BaSiF₆ in Fm-3m, cubic; PBEsol; mean electronic relative permittivity 1.824; long-wavelength refractive index (mean over directions) 1.351; birefringence (extraordinary less ordinary index) 0.000
SnGe3S3Te in Pm; MVS; mean electron mass 0.69 m_e
NbZn₂ in I4/mmm, tetragonal; HSE06; energy of formation -0.13 eV/atom
Ba₂Rh₂Si₃Ge₃ in C2, monoclinic; r²SCAN; shortest distance from Si to its first shell of neighbours 2.394 Å; longest distance from Si to its first shell of neighbours 2.706 Å
GaAlB2N4 in Pm; LDA; energy of formation -1.19 eV/atom
Ga₂AlSb₃ in I-4m2, tetragonal, +2.4% uniaxial strain along [100]; r²SCAN; volume 29.5 Å³/atom
body-centered cubic Mo, -3% uniaxial strain along [001]; LAK; resistivity times mean free path, ρλ (in the basal plane) 6.769 10⁻¹⁶ Ω m²; resistivity times mean free path, ρλ (along c) 6.561 10⁻¹⁶ Ω m²; energy relative to the unstrained cell 19.90 meV/atom; uniaxial stress, positive in tension -12.43 GPa
Nb₂AsP in Pc, monoclinic, +1.8% shear strain between [100] and [010]; PBEsol; energy relative to the unstrained cell 1.247 meV/atom; shear stress 1.337 GPa
Ta₂O₅ in Pmmn, orthorhombic, at 20 GPa; HSE06; lattice constant a 3.739 Å; lattice constant b 12.69 Å; lattice constant c 3.776 Å; density 8.190 g/cm³; mean distance to the nearest neighbour 1.885 Å; shortest distance from Ta to its first shell of neighbours 1.854 Å; vs experiment: Ta2O5 (phase not stated) at ambient pressure: density = 7.8 g/cm³
HgGa₂PbBr₄ in C2/m, monoclinic; PBEsol; lowest optical phonon at the zone centre (negative if imaginary) 12.57 cm⁻¹
CoGaGe in F-43m, cubic; HSE06; bulk modulus 144 GPa
CdS in R3m, +0.75% biaxial strain in the (0001) plane; r²SCAN; lowest optical phonon at the zone centre (negative if imaginary) 30.07 cm⁻¹
InGe in P4/mmm, tetragonal; AM05; lowest optical phonon at the zone centre (negative if imaginary) 68.91 cm⁻¹
Hg₂Zn₃S₃Se₂ in R3m, rhombohedral; Stillinger-Weber (force field); elastic constant C44 25.46 GPa; Poisson's ratio (Hill average) 0.343; longitudinal speed of sound in a polycrystal 4.177 km/s; transverse speed of sound in a polycrystal 2.042 km/s; elastic Debye temperature 240.5 K
NaLi₃Be₂Te₂S₂ in Cm, monoclinic; r2SCAN+rVV10 (remark: doubtful); hole mass (harmonic mean over directions) 0.582 m_e
CdZn₄Se₃Te₂ in R3m, rhombohedral; HSE06; computed smallest direct gap 0.874 eV